{"compound": "anti-CdI2-type Ta₂C", "system": "Zn-on-Ta substitution (Zn_Ta), substituted fraction x = 1/18", "method": "OFR2", "D(E) averaged from about 0.4 eV below to about 0.4 eV above EF [states/eV per atom]": 0.320}
{"compound": "magnetite (Fe₃O₄)", "space_group": "No. 227", "method": "r2SCAN+SOC", "D(E) averaged from about 0.4 eV below to about 0.4 eV above EF [states/eV per atom]": 0.483, "maximum local spin moment [μB]": 4.037, "maximum absolute site-resolved orbital moment m_orb [μB]": 0.037, "measured": "ordered moment 3.7 μB (powder, for Fe, 298 K, B (octahedral) site, room temperature uncertain)"}
{"compound": "TiO", "space_group": "P-62m", "method": "PBEsol", "remark": "doubtful: the average over energy may be far from the value at the Fermi level itself, and can even change the other way", "D(E) averaged from about 0.4 eV below to about 0.4 eV above EF [states/eV per atom]": 0.260}
{"compound": "tetragonal NpSi₃", "space_group": "No. 123", "system": "neutral vacant Si site (Vac_Si) (site 2 of 2), calculated in a cell of 32 atoms", "method": "LDA", "D(E) averaged from about 0.4 eV below to about 0.4 eV above EF [states/eV per atom]": 1.304, "spin polarization around the Fermi energy [%]": 1.44, "maximum local spin moment [μB]": 2.284}
{"compound": "Ru6NiCu2Al5", "space_group": "P4mm", "system": "Fe substituting for Ru (site 3 of 6), 16.7% Fe", "method": "PBEsol+SOC", "D(E) averaged from about 0.4 eV below to about 0.4 eV above EF [states/eV per atom]": 0.965, "total spin moment per cell [μB]": 1.977, "maximum local spin moment [μB]": 1.590, "maximum absolute site-resolved orbital moment m_orb [μB]": 0.059}
{"compound": "MgZr4Se8", "space_group": "C2/m", "system": "S substituting for Se (site 1 of 3), 1 in 16", "method": "PBEsol", "D(E) averaged from about 0.4 eV below to about 0.4 eV above EF [states/eV per atom]": 0.371}
{"compound": "tetragonal HfIrAl₅", "space_group": "No. 123", "system": "neutral Hf-on-Ir antisite (Hf_Ir), calculated in a cell of 56 atoms", "method": "r2SCAN", "D(E) averaged from about 0.4 eV below to about 0.4 eV above EF [states/eV per atom]": 0.348}
{"compound": "monoclinic Fe₅Co₂Ni₅", "space_group": "No. 12", "method": "BEEF-vdW", "D(E) averaged from about 0.4 eV below to about 0.4 eV above EF [states/eV per atom]": 0.905, "spin polarization around the Fermi energy [%]": -56.01, "maximum local spin moment [μB]": 2.654}